Calculated properties

PBEsol gives ScZr3C (Pm-3m) a νH of 0.278, an aggregate compressional wave velocity VP of 6.095 km s⁻¹, a S-wave velocity of the polycrystalline material of 3.379 km s⁻¹ and a Debye characteristic temperature from elastic data of 417.9 K.
HSE06 gives Hf3NbC4 (Pm-3m) a νH of 0.194, an aggregate compressional wave velocity VP of 6.833 km s⁻¹, a S-wave velocity of the polycrystalline material of 4.212 km s⁻¹ and a Debye characteristic temperature from elastic data of 603.0 K.
r²SCAN predicts that MgPd2Al (Fm-3m) has a νH of 0.352, an aggregate compressional wave velocity VP of 5.186 km s⁻¹, a S-wave velocity of the polycrystalline material of 2.476 km s⁻¹ and a Debye characteristic temperature from elastic data of 337.7 K.
BEEF-vdW predicts that ZrRuRhGa (F-43m) has a νH of 0.295, an aggregate compressional wave velocity VP of 5.586 km s⁻¹, a S-wave velocity of the polycrystalline material of 3.014 km s⁻¹ and a Debye characteristic temperature from elastic data of 399.0 K.
r²SCAN gives Ga4C2SSe (I-4) (remark: doubtful: two programs disagree under PBEsol) a νH of 0.244.
PBEsol gives Ba2FeSbO6 (Fm-3m) (remark: not the ground state) a νH of 0.268, an aggregate compressional wave velocity VP of 6.155 km s⁻¹, a S-wave velocity of the polycrystalline material of 3.463 km s⁻¹ and a Debye characteristic temperature from elastic data of 485.5 K.
PBEsol gives CsCl-type CaPd a νH of 0.350, an aggregate compressional wave velocity VP of 3.953 km s⁻¹, a S-wave velocity of the polycrystalline material of 1.898 km s⁻¹ and a Debye characteristic temperature from elastic data of 230.6 K.
PBEsol predicts that zincblende SiGe (pressure: 4.5 GPa) has a νH of 0.253, an aggregate compressional wave velocity VP of 6.593 km s⁻¹, a S-wave velocity of the polycrystalline material of 3.792 km s⁻¹ and a Debye characteristic temperature from elastic data of 460.3 K.